Computed values

Within HSE06 on r2SCAN+rVV10 geometries, a free-standing (001) film of 6 cation layers cut from tetragonal (P42/nmc) Hf0.5Zr0.5O2 (indexed on a 3.6 × 3.6 × 5.2 Å cell, Hf and Zr in alternate planes, with 2 × (O added as a peroxide) on each face per 26 Å² cell) (remark: not checked against measurements; the k-mesh can miss a band edge) is found to have an IP (average of both sides) of 8.85 eV, an E_vac − E_CBM averaged over both faces of 4.16 eV and a theoretical bandgap energy (counting any surface states) of 4.69 eV.
Substitutional gallium in wolfram was studied in GGA-PBEsol (remark: this method missed its lab check), where its defect relaxation volume equals -1.3 Å^3, its formation energy sensitivity to equibiaxial tensile strain in the (110) plane, ∂E_form/∂ε equals 30 meV/% and its strain derivative of the defect formation energy under uniaxial tension along [100] equals 12 meV/%.
O substituting for one Si atom in the outermost atomic layer of Si-terminated Mo3Si(110) (oxygen relaxes away from the ideal site) was studied in BEEF-vdW on rescaled rev-vdW-DF2 geometries (remark: the same calculation in rev-vdW-DF2 missed its lab check on pure metals), where its E_sub (O from H2O(g) − H2(g), Si to Si(s)) equals 1.49 eV and its segregation energy E_seg with respect to the same type of site at a depth of 3.2 Å (negative if this site is favoured) equals -2.65 eV.
Within rev-vdW-DF2, BH2OC(CH3)(CHC(CH3)(O))(ads) on Rh(111) (remark: some starts fell apart, so it may be short-lived) is found to have a closest B(ads)–Rh(surf) contact of 2.10 angstrom, a closest H(ads)–Rh(surf) contact of 1.67 angstrom, a closest O(ads)–Rh(surf) contact of 2.07 angstrom, a closest C(ads)–Rh(surf) contact of 2.11 angstrom, a maximum B–H bond distance in the adsorbate of 1.44 angstrom and an internal B-O bond length of the adsorbate of 1.45 angstrom.
the aqueous cleavage of the Si-O bond of Si(OH)-O at a corner of the prism Si6O9, on the edge between its two triangles, whose other corners bear H (a cluster model of SiO2) by OH⁻ (extra explicit waters: 3, etchant: 1 M, mechanism: associative) was studied in ωB97M-V/C-PCM//B3LYP-D4 (remark: this method missed its lab check; the change with temperature is unreliable), where its log10 of the reaction rate per bond in 1/s from the Eyring equation at 80 °C with 1 M etchant equals 3.2.
Within HSE, substitutional antimony complexed with carbon in an interstitial position in elemental silicon (charge +2, spin 1/2, about Cs symmetry, nucleus: Si with 4 Si at 2.34 to 2.36 Å, 3.25 Å from the atom with the most spin, mean of 2 alike) is found to have a net spin within the atom's Voronoi cell of 0.038 electrons, a site-projected net spin of s character (PAW sphere) of 0.003 electrons, a local p-channel spin population (PAW-sphere projection) of 0.016 electrons and a d-orbital spin population in the atom's PAW sphere of 0.001 electrons.
An O atom (bonded to 3 In; 3.57 Å from the defect) at an O vacancy holding one H (charge -1; as H on metal; the missing O was bonded to 2 In and 2 Zn; nearest metals In at 1.5 Å, In at 2.1 Å, Zn at 2.5 Å, Zn at 2.6 Å and Ga at 3.9 Å) in low-density amorphous InGaZnO4 (5.24 g/cm³) was studied in HSE06 on r2SCAN geometries (remark: such values missed their lab check; a learned potential made the glass; metals trap two of the electrons, and in HSE06 such forms are almost never as stable as charge +1), where its electric quadrupole coupling constant C_Q of the O-17 nucleus equals 5.16 MHz.
aluminium (space group Fm-3m, cubic) (relaxed [100] tensile loading at a fixed hydrostatic pressure of −2 GPa, stress and strain measured from equilibrium at that pressure) was studied in r²SCAN (remark: past the first instability in r2SCAN), where its stiffness of the softest long-wavelength acoustic mode at a tensile strain of 20% equals 2.2 GPa, its stiffness of the softest long-wavelength acoustic mode at a tensile strain of 22.5% equals -0.7 GPa and its stiffness of the softest long-wavelength acoustic mode at a tensile strain of 25% equals -2.7 GPa.
A C atom (in C3H9Si; bonded to 3 H and Si; one of 3 alike) of reacted SiMe3(NHSiMe3) (split into C3H9Si (on O) and C3H10NSi (on Hf)) on pristine monoclinic HfO2(-111) (adsorbed at an areal density of 0.76/nm²) was studied in r2SCAN ΔSCF on r2SCAN+rVV10 geometries (remark: not checked against measurements; other products may be lower), where its core-level C 1s binding-energy shift (relative to C bonded to 3 H and Si in gaseous SiMe3(NHSiMe3)) equals -0.09 eV, its initial-state part of the C 1s shift (relative to C bonded to 3 H and Si in gaseous SiMe3(NHSiMe3)) equals 1.01 eV and its final-state (screening) part of the C 1s shift (relative to C bonded to 3 H and Si in gaseous SiMe3(NHSiMe3)) equals -1.10 eV.
F migration by the interstitial mechanism in alpha-Al2O3 (space group R-3c) (path: the lowest for long-range travel, charge -1) was studied in HSE (remark: not checked against measurements), where its lowest principal component of the activation elastic dipole tensor, transition state minus the orientation average of the ground state (positive if the crystal expands) equals -3.8 eV, its ΔP_2 (ΔP_1 ≤ ΔP_2 ≤ ΔP_3), principal values of the saddle-point elastic dipole minus the orientation-averaged ground-state dipole, positive = expansive equals 2.5 eV and its maximum eigenvalue of the elastic dipole difference P_saddle − ⟨P_gs⟩, with ⟨ ⟩ the average over orientations (positive = expansive) equals 16.2 eV.
An In atom (bonded to 6 O at 2.08 to 2.24 Å) in a-In–Ga–Zn–O with cation ratio In:Ga:Zn = 2:1:1 (pristine, quenched model 1) was studied in HSE06 on r2SCAN geometries (remark: such values missed their lab check, which had only other elements; a learned potential made the glass), where its ¹¹⁵In nuclear quadrupole coupling constant (C_Q) equals 216 MHz.
The reaction O-[C6H11]* + HfCl4 → O-HfCl3* + [C6H11]Cl at a full inhibitor layer of 3-hexyne (bound by hexyne + H* → C6H11*; 2.8 per nm²), less one molecule per cell, on Cu2O(100) model of the Cu native oxide, with 5.6 bridging OH sites per nm² (1.43 nm² of surface per supercell) was studied in r2SCAN+rVV10 (remark: not checked against measurements; a surface atom is drawn up, over an unknown barrier; other bonds change too), where its ΔE_rxn (separated reactants → separated products) equals 1.56 eV.
Within r2SCAN-D4//ωB97X-D3(BJ), the gas-phase ion-pair formation e⁻ + OiPr → Me2CO⁺ + H⁻ + e⁻ (parent molecule: isopropoxyl radical) (remark: not checked against measurements) is found to have a thermochemical threshold at 0 K of 9.21 eV.
Within HSE, an O atom (bonded to 4 In at 2.15 to 2.22 Å; 4.2 Å from the defect's centre; 2.7 Å into the bixbyite In2O3 from the interface) at an O vacancy with added 2 F (charge 0; 0.8 Å into the amorphous Al2O3 from the interface) in a stack of amorphous Al2O3 on bixbyite In2O3(001) (remark: one small model of the interface; includes a wider rearrangement of the stack) is found to have an IAO partial charge on O in the ground state of -0.81 e.
Within r2SCAN with HSE06 band edges, iron in an interstitial position in m-zirconium oxide (at the chemical-potential limit giving the lowest formation energy, Δμ(Fe) = 0 eV (elemental reference)) (remark: a lower state may be missing; not checked against measurements) is found to have a midgap formation energy of 1.45 eV.
In substituting for C at the (111) coherent twin boundary in carbon (space group Fd-3m, cubic) (q = -1) was studied in PBEsol on r2SCAN geometries (remark: not checked against measurements), where its E_seg at the site nearest the fault plane, negative for binding equals -0.501 eV.
Within r2SCAN+rVV10, the reaction Si-O + H2 → Si-H + H-O of one molecule with one Si-O bond in amorphous SiO2 (OH/Si = 1/6, modeled as Si36O75H6) (one site picked for a low-lying product, d(Si–O) = 1.63 Å, ∠Si–O–Si = 125°, attacked Si bound to 4 O, leaving O to 2 Si) (remark: this method missed its lab check on reaction energies; the glass is a bond-switching model) is found to have a ΔG_r (T = 25 °C, p_i = 1 bar for every gas) of 1.12 eV, a ΔG_r (T = 400 °C, p_i = 1 bar for every gas) of 1.57 eV and a ΔG_r (T = 900 °C, p_i = 1 bar for every gas) of 2.17 eV.
Within ωB97M-V//ωB97X-D3(BJ), the gas-phase dissociation nBuOH → CH3CH2CH2CHOH + H (parent molecule: 1-butanol) (remark: not checked against measurements) is found to have a BDE at 0 K of 3.99 eV.
the reaction dmbd* → CH3C(CH)C(CH2)CH3* + H* on Ru(10-11) (dmbd: 2,3-dimethylbutadiene) was studied in rev-vdW-DF2 (remark: not checked against measurements), where its energy change of the surface reaction, each species adsorbed on its own equals -0.45 eV.
The reaction SiH3Cl(g) → SiH2Cl* + H* (dissociative adsorption) at two bonded surface atoms (bare Ge and bare Ge) on otherwise H-covered Ge(110) (1.36 nm² cell) was studied in HSE06-D3(BJ)//r2SCAN+rVV10 (remark: not checked against measurements), where its E_ads before reaction (negative = bound) equals -0.50 eV and its product energy referenced to the separated reactants equals -1.84 eV.
Within r2SCAN+rVV10, a 4-atom Pd cluster on monolayer WSe2 (lowest flat-lying form) is found to have a shortest Pd-Pd distance in the cluster of 2.71 angstrom, a d_min(Se_surf) of 2.44 angstrom, a net Bader charge of the cluster of 0.04 e, a cluster-projected net spin moment, Hirshfeld scheme of 0.0 μB and an adhesion energy from a single-point free-cluster reference at the supported geometry (positive if bound) of 4.23 eV.
Ta-substituted β-Ga2O3 (C2/m, Ta on Ga sites, Ta/(Ta+Ga) = 8.33 at.%, 3.2×10²¹ cm⁻³) (neutral dopant in a periodic supercell, site coordinated by 6 O, undoped r2SCAN lattice parameters, without SOC) was studied in HSE06 on r2SCAN geometries (remark: this method missed its lab check; dopant states pin the Fermi level, so the carrier count is an estimate), where its theoretical shift in bandgap energy from the undoped to the doped crystal (host-like band edges) equals 0.129 eV.
Within DFT-LDA, scandium and tantalum co-doped tetragonal-phase ZrO2 (P42/nmc), at 6.25% and 6.25% of cation sites, respectively (σ = 0, single SQS configuration, Zr28Sc2Ta2O64) (remark: the same calculation in r2SCAN+rVV10 missed its lab check) is found to have an average low-frequency dielectric constant at constant strain of 49.0, a minimum principal value of the static relative permittivity tensor at fixed strain of 20.8, a second-largest principal static permittivity at constant strain of 55.2 and an ε_max^S (static, largest principal value) of 71.0.
H_i defect in amorphous In-Ga oxide, cation ratio In:Ga = 2:1 (180-atom model no. 2, E_F = E_CBM, chemical potential from ½H2) was studied in r²SCAN (remark: a learned potential made the glass; not checked against measurements), where its minimum formation energy among the sites for charge +1 equals -1.26 eV and its defect formation energy at the lowest-energy site (q = -1, only the hydride counted for q = -1) equals 1.30 eV.